Simulation summary

| Compound | System | Functional | Remark | Nuclear quadrupole coupling constant C_Q of ¹⁷O [MHz] |
|---|---|---|---|---|
| amorphous InGaZnO4 cooled from the melt at 3 K/ps | O atom (bonded to 2 Ga and 1 Zn; 3.75 Å from the defect) at interstitial H (charge -1; as a hydroxyl; nearest metals Ga at 2.3 Å, Ga at 2.5 Å, In at 2.7 Å, In at 2.9 Å and Ga at 2.9 Å) | LAK on r2SCAN geometries | such values missed their lab check; a learned potential made the glass; it may ionize in a larger cell; metals trap two of the electrons, and in HSE06 such forms are almost never as stable as charge +1; includes a lasting rearrangement of the glass | 4.44 |